Within r²SCAN+rVV10, initially bare Ir(100), after adsorbing 0.9 F per nm² (1.18 nm² cell) (remark: from a provisional projection) is found to have an initial-state average ICOHP of the back bonds to Ir left unbroken, for surface Ir that gains 1 added F neighbours of -1.62 eV and a final-state average ICOHP of the unbroken back bonds to Ir of surface Ir atoms having 1 added F neighbors of -1.48 eV.